| formula | symmetry | theory | volume [Å³ per atom] |
|---|---|---|---|
| AgCu$_{2}$NaO$_{4}$ | P-1 | r2SCAN+U | 11.4 |
| B$_{2}$BeN$_{4}$Si | I-42m | r2SCAN | 7.0 |
| CRe$_{2}$ | R3m | vdW-DF-cx | 11.5 |
| Al$_{4}$As$_{2}$CaRu | R-3m | r2SCAN | 19.8 |
| Ba4PdP2 | I-42d | r2SCAN+rVV10 | 32.7 |
| Ta3B | R-3c | r2SCAN | 15.8 |
| BiScTe | P4/nmm | r2SCAN+rVV10 | 28.3 |
| TlScTi7O16 | P1 | r2SCANh | 15.4 |
| Hf$_{2}$KPb$_{2}$S$_{12}$SrTaTi | Pm | r2SCAN | 23.1 |
| LiCuIn2Te4 | I-42m | r2SCAN+rVV10 | 31.0 |
| HfO$_{7}$P$_{2}$ | P-1 | PBE0 | 14.5 |
| AlLiMgP$_{2}$ | I-4 | r2SCAN | 19.1 |